{"formula": "Σ9 (114)[1-10] symmetric tilt grain boundary in bcc W", "case": "pulled along its normal at 0 K with the lateral lattice held, 34-site bicrystal 4.5 Å across at its narrowest with boundaries 13 Å apart, 450 eV cutoff, strain counted from the clean bicrystal's length", "xc": "DFT (r2SCAN)", "remark": "not fully relaxed", "largest void radius at 15% strain (measured to the nearest nucleus) [Å]": 2.7, "largest lateral slip between neighbouring atoms (at 15% strain) [Å]": 0.4}
{"formula": "Si substituting for Mo at the Σ9 (114)[1-10] symmetric tilt grain boundary in bcc Mo", "case": "one Si atom per 0.21 nm² of boundary, pulled along its normal at 0 K with the lateral lattice held, 36-site bicrystal 4.5 Å across at its narrowest with boundaries 14 Å apart, strain counted from the clean bicrystal's length", "xc": "DFT (r2SCAN)", "remark": "not fully relaxed", "largest void radius at 12% strain (measured to the nearest nucleus) [Å]": 2.5, "largest lateral slip between neighbouring atoms (at 12% strain) [Å]": 0.2}
{"formula": "substitutionally Se-doped Σ5 (310)[001] symmetric tilt GB in fcc Cu", "case": "one Se atom per 0.20 nm² of GB area, tension normal to the GB at 0 K, lateral lattice parameters fixed, 40-site bicrystal, minimum width 3.6 Å, GB spacing 12 Å, strain relative to the length of the clean bicrystal", "xc": "DFT (r2SCAN)", "remark": "not fully relaxed", "largest void radius at 15% strain (measured to the nearest nucleus) [Å]": 2.5, "largest lateral slip between neighbouring atoms (at 15% strain) [Å]": 0.6}
{"formula": "(101)[010] symmetric tilt grain boundary in C11b WSi2", "case": "pulled along its normal at 0 K with the lateral lattice held, 24-site bicrystal 3.2 Å across at its narrowest with boundaries 12 Å apart, 450 eV cutoff, strain counted from the clean bicrystal's length", "xc": "DFT (r2SCAN)", "remark": "not fully relaxed", "largest void radius at 18% strain (measured to the nearest nucleus) [Å]": 2.4, "largest lateral slip between neighbouring atoms (at 18% strain) [Å]": 0.4}
{"formula": "substitutionally Hg-doped Σ5 (210)[001] symmetric tilt GB in fcc Al", "case": "one Hg atom per 0.18 nm² of GB area, tension normal to the GB at 0 K, lateral lattice parameters fixed, 32-site bicrystal, minimum width 4.0 Å, GB spacing 15 Å, strain relative to the length of the clean bicrystal", "xc": "DFT (r2SCAN)", "remark": "not fully relaxed", "largest void radius at 12% strain (measured to the nearest nucleus) [Å]": 2.5, "largest lateral slip between neighbouring atoms (at 12% strain) [Å]": 3.5}